Q: What does r²SCAN give for ZrAl6 [C2/m]?
A: The volume per atom is 17.3 Å³ per atom.

Task: estimate the GGA-PBEsol result for trigonal Ba3CaGe2O8 [No. 164].
Answer: volume per atom 16.0 Å³ per atom

Q: What does MACE-MPA-0 (machine-learned potential) give for LiAgSi2 [P-6m2]?
A: The volume per atom is 32.5 Å³ per atom.

Q: What does GGA-PBEsol give for rhombohedral Sr3As2O8 [No. 166]?
A: The volume per atom is 13.9 Å³ per atom.

Q: What does r²SCAN give for orthorhombic Mn2Fe3In3 [No. 47]?
A: The volume per atom is 16.1 Å³ per atom.

Task: estimate the GGA-PBEsol result for orthorhombic SrPtO3 [No. 63].
Answer: volume per atom 12.3 Å³ per atom

Task: estimate the r²SCAN result for PbGe4SiN8 [I-4] (-1.6% uniaxial strain along [001]).
Answer: volume per atom 11.9 Å³ per atom

Task: estimate the r²SCAN result for monoclinic HfZrTi2Si8 [No. 6] (-0.8% isotropic strain within the (100) plane).
Answer: volume per atom 15.2 Å³ per atom

Task: estimate the HSE result for monoclinic MnCoPd2Ni2 [No. 10] (uniaxially strained by -1.5% along [010]) (remark: doubtful: the cell isn't fully relaxed).
Answer: volume per atom 13.6 Å³ per atom

Task: estimate the GGA-PBEsol result for hexagonal Nb3Ni2 [No. 194].
Answer: volume per atom 16.1 Å³ per atom

Q: What does r²SCAN give for tetragonal SrMg2AlGe [No. 107]?
A: The volume per atom is 24.3 Å³ per atom.

Q: What does r²SCAN+rVV10 give for trigonal SnMo3S2Se6 [No. 156]?
A: The volume per atom is 21.1 Å³ per atom.

Task: estimate the OFR2 result for SrCuSBr [P4/nmm].
Answer: volume per atom 22.6 Å³ per atom

Task: estimate the HSE result for Ba3SrFe2Se9 [P3m1] (at 3 GPa) (remark: not the ground state).
Answer: volume per atom 27.7 Å³ per atom

Task: estimate the r²SCAN result for Cu4P3S4 [P-1] (-0.8% biaxial strain in the (001) plane).
Answer: volume per atom 18.1 Å³ per atom

Q: What does GGA-PBEsol give for UFe4Al [F-43m] (remark: doubtful)?
A: The volume per atom is 13.1 Å³ per atom.